- orthorhombic Co3Ga2B2 (space group Cmmm): hybrid DFT (HSE06) formation energy 0.02 eV per atom
- C8H10N2Se6 (space group P1): DFT-LDA (remark: doubtful: it includes the strain energy of another functional's geometry) formation energy 0.14 eV per atom
- ReMoPSb3 (space group Cm): hybrid DFT (HSE06) formation energy 0.00 eV per atom
- TiRh4Zn2Ge (space group P4/mmm): DFT (PBEsol) formation energy -0.68 eV per atom
- rhombohedral ordered Mg0.375Zn0.625S (space group R3m): DFT (PBEsol) formation energy -1.02 eV per atom
- tetragonal Nb3Cr (space group P4/mmm): AM05 (remark: doubtful: it includes the strain energy of another functional's geometry) formation energy 0.08 eV per atom
- tetragonal ordered TiCoPdGa0.5Al0.5 (space group P-4m2): PET-OMat-S (machine-learned potential) formation energy -0.56 eV per atom
- SrZn5 (space group F-43m): MS-PBEl formation energy -0.02 eV per atom
- tetragonal Cu3Pb (space group I4/mmm): DFT (PBEsol) formation energy 0.25 eV per atom
- cubic TiNbZn4 (space group F-43m): DFT-LDA (remark: doubtful: it includes the strain energy of another functional's geometry) formation energy -0.17 eV per atom
- tetragonal Li4UO5 (space group I4/m): SOGGA11 formation energy -2.21 eV per atom; vs measured: formation enthalpy -2639.4 kJ/mol, or -2.7356 eV/atom (298.15 K, solution calorimetry)
- tetragonal ScHf4Tl5 (space group P4/mmm): DFT (PBEsol) formation energy -0.05 eV per atom
- monoclinic Cd3Sn2Se3TeS (space group Cm): PET-OMat-S (machine-learned potential) formation energy -0.43 eV per atom
- tetragonal CuPd5Cd2 (space group I4/mmm): SevenNet-l3i5 (machine-learned potential) formation energy -0.25 eV per atom
- K2Mg2SbBi (space group P4mm): DFT (r2SCAN) formation energy -0.68 eV per atom
- Sn2HfS4Se2 (space group C2/m): r2SCAN+D3(BJ) formation energy -0.89 eV per atom
- La4SbP2Se (space group P2/m): DFT-LDA formation energy -1.65 eV per atom
- tetragonal GdZn2SiGe (space group P4/mmm): DFT (r2SCAN) (remark: doubtful: it includes the strain energy of another functional's geometry) formation energy -0.38 eV per atom
- trigonal ScHf3C2Te2 (space group P3m1): MACE-MPA-0 (machine-learned potential) formation energy -0.92 eV per atom
- tetragonal Ni5PbAs (space group P4/mmm): DFT-LDA (remark: doubtful: it includes the strain energy of another functional's geometry) formation energy -0.04 eV per atom
- TaPt (space group Pmma): r2SCAN+rVV10 formation energy -0.67 eV per atom
- CrB (space group P63/mmc): MS0 formation energy 0.37 eV per atom; vs measured: CrB (orthorhombic, Cmcm): formation enthalpy -78.9 kJ/mol (298 K)
- monoclinic NaCo3O2F6 (space group P2_1/c): PBE+U formation energy -2.09 eV per atom
- tetragonal La3Au2 (space group P4/mbm): DFT (r2SCAN) formation energy -0.71 eV per atom